crystal & space group & system & functional & remark & result \\
\hline
NbW4CN4 & P3m1 & As substituting for N (site 2 of 4), 1 in 16 & HSE06 & - & energy of substitution 2.30 eV \\
Ga3Ta5 & - & (100) film, about 10 Å thick & r2SCAN & - & average DOS within approximately ±0.2 eV of the Fermi level 0.740 states/eV per atom \\
SrMg2P2 & P-3m1 & (11-20) surface, 8.6 Å film & r2SCAN & - & E_vac − E_VBM 4.43 eV \\
V2WO6(100) slab & P42/mnm & 7.0 Å film & HSE06 & doubtful: the run may have ended in a false, metastable or unconverged electronic or spin state & calculated bandgap 0.28 eV \\
GaZnSc2 & P4/mmm & - & r2SCAN & - & average DOS within approximately ±0.4 eV of the Fermi level 0.583 states/eV per atom \\
Fe2Mn3Si3 & P63/mcm & bismuth dopant on a silicon site, 16.7% Bi & rMS-RPBEl & - & average DOS within approximately ±0.4 eV of the Fermi level 0.565 states/eV per atom; spin polarization near EF -32.76 %; total spin magnetic moment of the cell 26 Bohr magnetons; largest on-site spin moment 3.583 Bohr magnetons \\
HfZr3GaSi & C2 & - & PBEsol & - & average DOS within approximately ±0.4 eV of the Fermi level 0.812 states/eV per atom; G_VRH 79.61 GPa; E_VRH 197.6 GPa; highest phonon frequency at q = 0 for the cell used in the calculation 318.9 1/cm; ΔE_mix vs. I422 Zr4GaSi and I422 Hf4GaSi 1.622 meV per atom; Poisson's ratio (Voigt–Reuss–Hill average) 0.241 \\
MgSiO3 post-perovskite & Cmcm & nickel dopant on a magnesium site, 1 in 10 & SCAN+rVV10 & - & total spin magnetic moment of the cell 2 Bohr magnetons; largest on-site spin moment 1.644 Bohr magnetons \\
Sc2CoGa & Fm-3m & (110) surface, 6.8 Å film & SOGGA & not the ground state & calculated bandgap 0.00 eV \\
ScLiK2Cl6(100) slab & I4/m & 6.9 Å film & HISS & - & calculated bandgap 6.34 eV \\
Al2PtIrMg4(11-20) slab & P-6m2 & 6.5 Å film & r2SCAN & - & surface energy per unit area 1.37 J/m2 \\
LaCu2P2 & - & (10-11) film, about 12 Å thick (on the ordered crystal's own axes) & HSE06 & - & average DOS within approximately ±0.2 eV of the Fermi level 0.483 states/eV per atom \\
IrSc2 & Fd-3m & - & TM & - & ΔHf -0.67 eV per atom \\
Cu3Pt3Co & R3m & - & EAM (force field) & - & lowest optical-branch frequency at the BZ center (negative for an imaginary mode) 38.39 1/cm \\
thortveitite (Sc2Si2O7) & C2/m & Ti substituting for Si, 1 in 8 & PBEsol & - & calculated max. energy gap near EF 4.204 eV; calculated gap between the highest occupied and lowest unoccupied levels 4.204 eV \\
NbAu & Cmme & - & r2SCAN & - & a 3.733 Å; b-axis lattice constant 4.272 Å; lattice constant c 8.858 Å; density 13.63 g/cc; average nearest-neighbour interatomic distance 2.837 Å; closest atom–atom distance 2.837 Å \\
Pd4Al & P213 & - & r2SCAN+rVV10 & - & average DOS within approximately ±0.4 eV of the Fermi level 0.610 states/eV per atom \\
In2Ga2As3Sb & Pmm2 & Zn substituting for Ga (next to 4 As), 1 in 8 & LDA & doubtful & energy of substitution 0.38 eV \\
PtRh2Fe & I-4m2 & - & PBEsol+SOC & - & average DOS within approximately ±0.2 eV of the Fermi level 1.186 states/eV per atom; largest on-site spin moment 3.002 Bohr magnetons; maximum absolute site-resolved orbital moment m_orb 0.068 Bohr magnetons \\
Si2Te3 & P-31m & - & LDA & - & average DOS within approximately ±0.4 eV of the Fermi level 0.285 states/eV per atom \\
RuY6O12 & R-3 & neutral hydrogen interstitial, 38-atom cell, from the pure elements & PBEsol & - & defect formation energy -1.30 eV \\
Ga3Al5Rh8 & P1 & - & PET-OMAD-S+D3(BJ) (machine-learned potential) & - & bulk modulus B0 198 GPa \\
AuRbBr4(001) slab & P21/c & 8.7 Å film & sX-LDA & - & calculated direct gap Eg,dir 2.036 eV \\
NiMn5 & P-62m & - & HSE12s & - & average DOS within approximately ±0.4 eV of the Fermi level 0.855 states/eV per atom \\